an intermediate in the gas-phase protonolysis reaction Ta(OH)3I2 + H2O → Ta(OH)4I + HI (2S + 1 = 1, sole reacting bonds: old H-O, new Ta-O) was studied in ωB97X-D3(BJ), where its r_H–I (bond formed during the reaction) equals 2.23 Å and its MBO(H–I) for the bond formed during the reaction equals 0.29.

the Ta(NH2)I4···NH3 precursor complex on the gas-phase protolysis pathway to Ta(NH2)2I3 + HI (singlet spin state) was studied in ωB97X-D3(BJ), where its r_H–I (bond formed during the reaction) equals 2.96 Å and its MBO(H–I) for the bond formed during the reaction equals 0.00.